DFT results

| Crystal | Space group | Case | Theory | Remark | vt (polycrystal) [km s⁻¹] | Debye characteristic temperature from elastic data [K] |
|---|---|---|---|---|---|---|
| HgK2SiTe4 | No. 125 | P-42m-type order, 100% pairs of dissimilar atoms | SevenNet-0 (machine-learned potential) | - | 0.970 | 99.26 |
| Ca2Ge4Se3S3 | No. 10 | - | PBEsol | - | 3.077 | 363.2 |
| TiCaCl6 | No. 148 | - | r²SCAN | - | 2.376 | 266.8 |
| MnRu | No. 123 | - | PBEsol | - | 3.926 | 563.0 |
| FePt3Ni2 | P1 | P1 order | SevenNet-l3i5 (machine-learned potential) | - | 1.900 | 266.1 |
| Li2InGaSe4 | I-42m | - | LDA | - | 1.844 | 216.2 |
| SnAuSr2 | No. 38 | - | r²SCAN | - | 1.595 | 166.0 |
| IrFe4Ti5 | No. 123 | - | r²SCAN | doubtful | 3.032 | 411.8 |